{"compound": "reaction Ir(acac)(CO)2* → Ir(CO)2* + acac* on Ir(111) precovered with 7.4 Si per nm²", "system": "1.61 nm² cell, acac: acetylacetonate", "method": "rev-vdW-DF2", "dTS(Ir-O), breaking bond [Å]": 3.66, "modulus of the imaginary harmonic frequency of the transition structure on a rigid slab [cm^-1]": 32, "net adsorbate charge at the transition state from Bader analysis [e]": -1.04, "zero-point vibrational energy correction to the forward reaction barrier [eV]": -0.05}
{"compound": "reaction Ir(CH3C(O)CHC(CH2)O)(acac)* → Ir(acac)* + CH3C(O)CHC(CH2)O* on Si-terminated IrSi(011) (axes b < a < c)", "system": "acac: acetylacetonate", "method": "rev-vdW-DF2", "remark": "the barrier may be too low, as DFT didn't follow the whole path; the barrier may be far too high, as the path may not begin at the reactant's lowest pose", "dTS(Ir-O), breaking bond [Å]": 3.50, "modulus of the imaginary harmonic frequency of the transition structure on a rigid slab [cm^-1]": 32, "net adsorbate charge at the transition state from Bader analysis [e]": -2.30, "zero-point vibrational energy correction to the forward reaction barrier [eV]": 0.02}